AlInSe3 (R3m) was studied in rev-vdW-DF2 (remark: without LO-TO splitting), where its highest zone-center phonon equals 325 cm⁻¹.

Au2AgSn4 (R-3m) was studied in DFT-PBEsol (remark: without LO-TO splitting), where its highest zone-center phonon equals 163 cm⁻¹.